Crystal	Space group	Case	Method	Result
BaCdOPo	No. 186	-	HSE06	calculated widest gap near the Fermi level 1.512 eV; calculated gap between filled and empty levels 1.512 eV
Sc5Co2Ag	No. 69	neutral antisite scandium on the cobalt sublattice, calculated in a cell of 32 atoms	PBEsol	density of states within about 0.4 eV of the Fermi level 1.100 states/eV per atom
La2Au3	No. 139	-	BLYP	density of states within about 0.4 eV of the Fermi level 0.651 states/eV per atom
Sr2Au3Ag	Cm	neutral Au vacancy (site 3 of 3), 24-atom cell, from the pure elements	PBEsol	defect formation energy 1.3 eV